DFT results

Q: What does r2SCAN-D4//ωB97X-D3(BJ) give for an intermediate of the gas-phase ligand exchange NbI5 + TiCl4 → NbClI4 + TiCl3I (singlet, with both the old and the new bonds) (remark: not checked against measurements)?
A: The enthalpy at 298 K relative to the separated reactants is 0.3 kJ/mol.